Simulation summary

According to BEEF-vdW on rev-vdW-DF2 geometries, an ordered monolayer of the alkyne C8H6 (R-C≡CH → RCC* + ½ H2, R = phenyl) on adsorbate-free W(110) surface (3.54 molecules per nm², 1 per cell) (remark: this kind of calculation missed its lab check; such changes were mostly too negative) has a coating-induced work function change of -0.87 eV.
According to rev-vdW-DF2, an ordered monolayer of the alkene C14H28 (Si-H* + R-CH=CH2 → Si-CH2CH2R*, R = dodecyl) on Si(100)-(2×1), with one H on each dimer atom (3.38 molecules per nm², 2 per cell) (remark: this kind of calculation missed its lab check; such changes were mostly too negative) has a vacuum level shift ΔE_vac on coating, excluding band bending of -0.71 eV.
At the rev-vdW-DF2 level, an ordered monolayer of the amine C8H19N (R-NH2 → RNH2*, R = octyl) on clean monoclinic WO₃(001) (1.84 molecules per nm², 1 per cell) (remark: this kind of calculation missed its lab check; such changes were mostly too negative) shows a vacuum level shift ΔE_vac on coating, excluding band bending of -1.27 eV.
According to BEEF-vdW on rev-vdW-DF2 geometries, an ordered monolayer of the thiol C4H10S (R-SH → RS* + H*, R = butyl, H* on a surface anion) on bare rutile TiO2(110) (3.49 molecules per nm², 2 per cell) (remark: this kind of calculation missed its lab check; sensitive to the slab's thickness; such changes were mostly too negative; protons moved, so the layer isn't quite the equation's product) has a vacuum level shift ΔE_vac on coating, excluding band bending of -1.21 eV.
At the rev-vdW-DF2 level, an ordered monolayer of the thiol C8H18S (R-SH → RS* + ½ H2, R = octyl) on adsorbate-free Ru(0001) surface (5.29 molecules per nm², 1 per cell) (remark: this kind of calculation missed its lab check; such changes were mostly too negative) shows a coating-induced work function change of -2.46 eV.
At the optB88-vdW on rev-vdW-DF2 geometries level, an ordered monolayer of the carboxylic acid C12H24O3 (R-COOH → RCOO* + ½ H2, R = 11-hydroxyundecyl) on bare Mo(110) (4.09 molecules per nm², 2 per cell) (remark: this kind of calculation missed its lab check; such changes were mostly too negative; noisy by about 0.05 eV; a carboxylate has bent over, and binds through its carbon too) shows a coating-induced work function change of -1.25 eV.
At the optB88-vdW on rev-vdW-DF2 geometries level, an ordered monolayer of the phosphonic acid C12H27O3P (R-PO(OH)2 → RPO3* + H2, R = dodecyl) on bare Co(0001) (3.17 molecules per nm², 1 per cell) (remark: this kind of calculation missed its lab check; such changes were mostly too negative; noisy by about 0.05 eV) shows a coating-induced work function change of -1.01 eV.
According to rev-vdW-DF2, an ordered monolayer of the phosphonic acid C18H39O3P (R-PO(OH)2 → RPO3H* + H*, R = octadecyl, H* on a surface anion) on clean monoclinic HfO₂(001) (2.53 molecules per nm², 2 per cell) (remark: this kind of calculation missed its lab check; such changes were mostly too negative; protons moved, so the layer isn't quite the equation's product; includes a rearrangement of the surface) has a vacuum level shift ΔE_vac on coating, excluding band bending of -1.19 eV.
At the BEEF-vdW on rev-vdW-DF2 geometries level, an ordered monolayer of the phosphonic acid C8H19O3P (R-PO(OH)2 → RPO3H* + H*, R = octyl, H* on a surface anion) on clean monoclinic ZrO₂(1̄11) (2.25 molecules per nm², 1 per cell) (remark: this kind of calculation missed its lab check; such changes were mostly too negative; protons moved, so the layer isn't quite the equation's product) shows a vacuum level shift ΔE_vac on coating, excluding band bending of -0.99 eV.
At the BEEF-vdW on rev-vdW-DF2 geometries level, an ordered monolayer of the phosphonic acid C2H7O3P (R-PO(OH)2 → RPO3H* + H*, R = ethyl, H* on a surface anion) on bare Cu2O(111) (4.84 molecules per nm², 3 per cell) (remark: this kind of calculation missed its lab check; such changes were mostly too negative; a non-stoichiometric surface may be more stable; not every molecule is bonded to the surface; protons moved, so the layer isn't quite the equation's product; includes a rearrangement of the surface) shows a vacuum level shift ΔE_vac on coating, excluding band bending of -0.99 eV.
At the optB88-vdW on rev-vdW-DF2 geometries level, an ordered monolayer of the thiol C10H5F17S (R-SH → RS* + ½ H2, R = 1H,1H,2H,2H-perfluorodecyl) on uncoated TiN(100) substrate (3.74 molecules per nm², 2 per cell) (remark: this kind of calculation missed its lab check; such changes were mostly too negative; noisy by about 0.05 eV) shows a coating-induced work function change of 2.54 eV.
At the r²SCAN+rVV10 on rev-vdW-DF2 geometries level, an ordered monolayer of the silanetriol C18H40O3Si (O-H* + R-Si(OH)3 → O-Si(OH)2R* + H2O, R = octadecyl) on hydroxylated α-Al₂O₃(0001) slab with 15.3 bridging OH per nm² of surface (3.41 molecules per nm², 2 per cell) (remark: this kind of calculation missed its lab check; such changes were mostly too negative; the silanes aren't cross-linked) shows a vacuum level shift ΔE_vac on coating, excluding band bending of 1.05 eV.
At the optB88-vdW on rev-vdW-DF2 geometries level, an ordered monolayer of the thiol C4H10S (R-SH → RS* + ½ H2, R = butyl) on adsorbate-free Cu(111) surface (5.21 molecules per nm², 2 per cell) (remark: this kind of calculation missed its lab check; without the metal adatoms that real thiolates bind; such changes were mostly too negative; noisy by about 0.05 eV) shows a coating-induced work function change of -1.40 eV.
According to optB88-vdW on rev-vdW-DF2 geometries, an ordered monolayer of the aminosilane C10H17NSi (O-H* + R-SiMe2(NMe2) → O-SiMe2R* + HNMe2, R = phenyl) on silanol-terminated alpha-quartz SiO₂(0001) (9.7 OH nm⁻², all geminal) (1.95 molecules per nm², 2 per cell) (remark: this kind of calculation missed its lab check; such changes were mostly too negative) has a vacuum level shift ΔE_vac on coating, excluding band bending of -0.92 eV.
According to rev-vdW-DF2, an ordered monolayer of the thiol C8H18S (R-SH → RS* + ½ H2, R = octyl) on bare Ag(111) (3.97 molecules per nm², 2 per cell) (remark: this kind of calculation missed its lab check; without the metal adatoms that real thiolates bind; such changes were mostly too negative) has a coating-induced work function change of -0.78 eV.
At the rev-vdW-DF2 level, an ordered monolayer of the phosphonic acid C12H27O3P (R-PO(OH)2 → RPO3H* + ½ H2, R = dodecyl) on adsorbate-free Ir(111) surface (4.49 molecules per nm², 2 per cell) (remark: this kind of calculation missed its lab check; such changes were mostly too negative) shows a coating-induced work function change of -2.67 eV.
At the BEEF-vdW on rev-vdW-DF2 geometries level, an ordered monolayer of the thiol C4H10S (R-SH → RS* + ½ H2, R = butyl) on adsorbate-free Pt(111) surface (5 molecules per nm², 1 per cell) (remark: this kind of calculation missed its lab check; such changes were mostly too negative) shows a coating-induced work function change of -2.15 eV.
According to rev-vdW-DF2, an ordered monolayer of the phosphonic acid C10H6F17O3P (R-PO(OH)2 → RPO3H* + ½ H2, R = 1H,1H,2H,2H-perfluorodecyl) on bare Ta(110) (2.61 molecules per nm², 1 per cell) (remark: this kind of calculation missed its lab check; such changes were mostly too negative) has a coating-induced work function change of -0.98 eV.
According to r²SCAN+rVV10 on rev-vdW-DF2 geometries, an ordered monolayer of the thiol C6HF5S (R-SH → RS* + ½ H2, R = pentafluorophenyl) on bare Au(111) (2.75 molecules per nm², 1 per cell) (remark: this kind of calculation missed its lab check; without the metal adatoms that real thiolates bind; such changes were mostly too negative; without the herringbone reconstruction) has a coating-induced work function change of 0.15 eV.
According to r²SCAN+rVV10 on rev-vdW-DF2 geometries, an ordered monolayer of the phosphonic acid C8H19O3P (R-PO(OH)2 → RPO3H* + H*, R = octyl, H* on a surface anion) on bare wurtzite ZnO(10-10) (3.98 molecules per nm², 2 per cell) (remark: this kind of calculation missed its lab check; such changes were mostly too negative; a proton has passed between the heads, so the equation gives their average form) has a vacuum level shift ΔE_vac on coating, excluding band bending of -0.18 eV.